First-principles data

Crystal; Space group; System; Functional; Result
ZrTaN₂; P6̄m2, no. 187; -; DFT-LDA; "electronic density of states near the Fermi level (within about 0.2 eV) 0.352 states/eV per atom; mean magnitude of the group velocity on the Fermi surface 4.617 10⁵ m/s"
SiAl; Cmmm, no. 65; lattice fixed to that of GeAl; DFT (PBEsol); "electronic density of states near the Fermi level (within about 0.2 eV) 0.468 states/eV per atom; mean magnitude of the group velocity on the Fermi surface 13.46 10⁵ m/s"
Co₂GeSi; P4/mmm, no. 123; P = 8 GPa; LDA (VWN); "electronic density of states near the Fermi level (within about 0.2 eV) 0.674 states/eV per atom; mean magnitude of the group velocity on the Fermi surface 3.119 10⁵ m/s; spin polarisation near the Fermi level 0.28 %; largest single-site spin moment (m_max) 0.353 μ_B"
PtPdNi2Ge4; Pm; -2.25% uniaxial strain along [010], other dimensions held; DFT (PBEsol); "electronic density of states near the Fermi level (within about 0.2 eV) 0.362 states/eV per atom; ΔE vs. the undeformed cell 5.129 meV/atom; uniaxial normal stress (compression negative) -4.864 GPa"
BaVO₂S; Pmm2, no. 25; -; DFT (PBE); "electronic density of states near the Fermi level (within about 0.2 eV) 0.386 states/eV per atom; spin polarisation near the Fermi level 84.24 %; largest single-site spin moment (m_max) 0.893 μ_B"
Pd₂GeSi; P2₁/m, no. 11; +0.75% (010) biaxial strain; DFT (PBEsol); "electronic density of states near the Fermi level (within about 0.2 eV) 0.267 states/eV per atom; ΔE vs. the undeformed cell 0.423 meV/atom; average in-plane stress (tensile positive) 0.586 GPa"
NbMo; Cmmm, no. 65; -; DFT (PBE); "electronic density of states near the Fermi level (within about 0.2 eV) 0.640 states/eV per atom; mean magnitude of the group velocity on the Fermi surface 7.487 10⁵ m/s"
Ag6InSi; P4/mmm; +0.5% biaxial strain in the (001) plane; DFT (PBE); "electronic density of states near the Fermi level (within about 0.2 eV) 0.296 states/eV per atom; ΔE vs. the undeformed cell 0.114 meV/atom; average in-plane stress (tensile positive) 0.253 GPa"
CrVO₃; R3c, no. 161; shear strain of +3% between the [11̄00] and [112̄0] directions; DFT (PBE); "electronic density of states near the Fermi level (within about 0.2 eV) 0.499 states/eV per atom; spin polarisation near the Fermi level -100 %; largest single-site spin moment (m_max) 2.102 μ_B; ΔE vs. the undeformed cell 2.347 meV/atom; shear stress τ 2.532 GPa"
NbMoS₄; -; free-standing 2D crystal, uniaxial strain εyy = +2%, y in-plane and ⊥ shortest lattice vector; r2SCAN meta-GGA; electronic density of states near the Fermi level (within about 0.2 eV) 0.434 states/eV per atom
TiSnSe4; P2/m; -; DFT-LDA; electronic density of states near the Fermi level (within about 0.2 eV) 0.297 states/eV per atom
AsMn₂SbO₆; R3m, no. 160; -1.5% (0001) biaxial strain; DFT (PBE); "electronic density of states near the Fermi level (within about 0.2 eV) 0.142 states/eV per atom; spin polarisation near the Fermi level 100 %; largest single-site spin moment (m_max) 3.726 μ_B; ΔE vs. the undeformed cell 4.719 meV/atom; average in-plane stress (tensile positive) -3.634 GPa"
Ru₂CoPd; P4/mmm, no. 123; lattice fixed to that of Fe₂CoPd; PW91; "electronic density of states near the Fermi level (within about 0.2 eV) 1.385 states/eV per atom; mean magnitude of the group velocity on the Fermi surface 3.150 10⁵ m/s; spin polarisation near the Fermi level -17.98 %; largest single-site spin moment (m_max) 1.215 μ_B"
ZrPtPd₂Si₄; Pm, no. 6; P = 8 GPa; r2SCAN meta-GGA; electronic density of states near the Fermi level (within about 0.2 eV) 0.273 states/eV per atom
ReSSe; P6₃mc, no. 186; -; PBE+D3(BJ); "electronic density of states near the Fermi level (within about 0.2 eV) 0.724 states/eV per atom; modulus of rigidity (Hill average) 35.69 GPa; isotropic Young's modulus in the Voigt–Reuss–Hill (VRH) scheme 88.33 GPa; elastic stiffness coefficient c11 148.6 GPa; elastic stiffness coefficient c12 8.84 GPa; elastic stiffness coefficient c13 35.72 GPa"
ThCr2Si2-type BaPd₂As₂; I4/mmm, no. 139; starting from the I4/mmm structure; DFT (PBEsol); "electronic density of states near the Fermi level (within about 0.2 eV) 0.438 states/eV per atom; structural energy difference relative to the P4/mmm form -3.14 meV/atom"